Task: estimate the MACE-MPA-0 (machine-learned potential) result for CuPtW6 (P4/mmm).
Answer: bulk modulus 276 GPa

Q: What does PBEsol give for SrAg2S2 (I4/mmm)?
A: The bulk modulus is 69 GPa.

Q: What does GFN1-xTB (tight binding) give for AlBiIn5P5 (P3m1)?
A: The bulk modulus is 60 GPa.

Q: What does PET-OMAD-S (machine-learned potential) give for L12 LaPd3 (Pm-3m)?
A: The bulk modulus is 235 GPa.

Q: What does vdW-DF2 give for OTi3Zr (Pm-3m)?
A: The bulk modulus is 127 GPa.

Q: What does PET-OMat-S (machine-learned potential) give for Bi2LaMgNi2 (P-3m1)?
A: The bulk modulus is 72 GPa.

Q: What does r2SCAN give for NiPtSi4 (P21212)?
A: The bulk modulus is 153 GPa.

Q: What does MACE-MPA-0 (machine-learned potential) give for Fe6AlGe2 (P-62m)?
A: The bulk modulus is 151 GPa.

Q: What does PET-OMat-S (machine-learned potential) give for AuPdV2 (P4/mmm) (constrained to the V2PdCu lattice)?
A: The bulk modulus is 308 GPa.

Task: estimate the r2SCAN result for Br6MgSn (R-3).
Answer: bulk modulus 26 GPa

Task: estimate the SevenNet-0 (machine-learned potential) result for Ag2MoPt4Ti (P-4m2).
Answer: bulk modulus 215 GPa

Task: estimate the MACE-MPA-0 (machine-learned potential) result for Al5Cu (P-3m1).
Answer: bulk modulus 86 GPa